Calculated properties

According to r2SCAN, Ge solute at the Σ5(310)[001] STGB in fcc Rh (1 solute atom per 0.91 nm²) (remark: this method missed its lab check) has an E_seg at the most favorable segregation site, relative to a substitutional site in bulk Rh (negative if bound) of -0.62 eV. At the PBEsol level, interfacial Ni in the Rh(111)/N-TiN(111) coincidence interface (N-terminated TiN) (Γ = 1/1.00 atoms/nm², 16:13 interface supercell, twisted by 13.9°, TiN lattice strained -0.4% and -0.4%) (remark: not checked against measurements; an idealized interface, with no sites tried inside the TiN) shows an E_seg at the most favorable segregation site, relative to a substitutional site in bulk Rh (negative if bound) of -0.41 eV.